First-principles data

| Compound | Space group | System | Method | Result |
|---|---|---|---|---|
| La3RhIrPdSn3 | P-6 | 193Ir Mössbauer spectrum | DFT-r2SCAN | Ir isomer shift relative to Ir metal 1.15 mm/s |
| VSi2O6 | C2/c | - | r2SCAN+U | T_C 10 K; mean-field ordering temperature 19 K; θ_CW 19 K; magnon bandwidth 17 meV; spin-wave stiffness constant D 22 meV Å²; micromagnetic exchange stiffness 0.09 pJ/m |